1. ZnCuNiSr [R3m], substitutional manganese on the nickel site, 1 in 8: MACE-MPA-0 (machine-learned potential) ΔE_sub 1.07 eV
2. Fe12Sc [I4/mmm], substitutional ruthenium on the iron site (site 3 of 3), 1 in 24: GGA-PBEsol ΔE_sub 0.18 eV
3. Ni2HfSi2 [I4/mmm], substitutional gallium on the nickel site, 1 in 10: MACE-MPA-0 (machine-learned potential) ΔE_sub 1.67 eV
4. ordered RuGe0.25Si0.75 [P4/mmm], substitutional indium on the germanium site, 1 in 4: r²SCAN+SOC (remark: doubtful) ΔE_sub 0.81 eV
5. open-framework Si (Si24) [Cmcm], Re substituting for Si (site 2 of 3), 1 in 36: MS-B86bl (remark: doubtful: it includes the strain energy of another functional's geometry) ΔE_sub 3.76 eV
6. CrBaS2 [P4/nmm], substitutional cesium on the barium site, 1 in 8: r²SCAN+rVV10 (remark: doubtful: it includes the strain energy of another functional's geometry) ΔE_sub 2.36 eV
7. KCsSb3 [Fmmm], substitutional strontium on the potassium site, 1 in 6: r²SCAN+rVV10 ΔE_sub -0.95 eV
8. L12 Cu3Pd [Pm-3m], substitutional tantalum on the palladium site, 1 in 8: GGA-PBEsol ΔE_sub 1.24 eV
9. indium vanadate-V, substitutional silver on the indium site, 1 in 4: DFT-LDA ΔE_sub 5.02 eV
10. InIr4La2As3 [P-4m2], substitutional germanium on the arsenic site (8-fold site), 1 in 12: r²SCAN ΔE_sub 0.03 eV
11. Ca2AgAl7 [C222], Cd substituting for Al (site 4 of 5), 1 in 21: r²SCAN (remark: doubtful: it includes the strain energy of another functional's geometry) ΔE_sub 0.07 eV
12. Cu2Al3 [P-3m1], Bi substituting for Al (11-fold site), 1 in 18: HSE ΔE_sub 1.76 eV
13. ordered BaSe0.5Te0.5 [Pmmn], substitutional sulfur on the selenium site, 1 in 8: SevenNet-l3i5+D3(BJ) (machine-learned potential) ΔE_sub -0.20 eV
14. ScPdNiSi3 [C2/m], Pt substituting for Pd, 1 in 8: HSE (remark: doubtful: it includes the strain energy of another functional's geometry) ΔE_sub -0.52 eV
15. AlZnFe2 [I4/mmm], substitutional mercury on the zinc site, 1 in 9: r²SCAN (remark: doubtful: it includes the strain energy of another functional's geometry) ΔE_sub 1.32 eV
16. MnP-type WP [Pnma], Ag substituting for W, 1 in 16: OFR2 (remark: doubtful: it includes the strain energy of another functional's geometry) ΔE_sub 1.98 eV
17. Al6N3P2As [Pm], substitutional tellurium on the arsenic site, 1 in 4: r²SCAN+D3(BJ) ΔE_sub 1.57 eV
18. Ba3SeO6 [R-3], substitutional cesium on the barium site (6-fold site), 1 in 9: GGA-PBEsol ΔE_sub 4.74 eV
19. AlAg2AsS4 [P1], substitutional phosphorus on the arsenic site, 1 in 4: DFT-LDA (remark: doubtful: it includes the strain energy of another functional's geometry) ΔE_sub 0.20 eV
20. mercury(II) cyanamide [P21/c], substitutional bismuth on the mercury site, 1 in 8: DFT-LDA (remark: doubtful: it includes the strain energy of another functional's geometry) ΔE_sub 0.39 eV
21. ordered W0.5Mo0.5S1.25Te0.75 [P3m1], substitutional antimony on the tellurium site (site 3 of 3), 1 in 9: DFT-LDA (remark: doubtful: it includes the strain energy of another functional's geometry) ΔE_sub 0.89 eV
22. CuZrGe2 [P4/nmm], substitutional silver on the copper site, 1 in 8: HSE ΔE_sub 0.73 eV
23. LiH2OCl [Pmma], Br substituting for Cl, 1 in 8: PET-OMat-S (machine-learned potential) ΔE_sub 0.58 eV
24. damiaoite (In2Pt), substitutional tantalum on the platinum site, 1 in 8: MS0 ΔE_sub 4.26 eV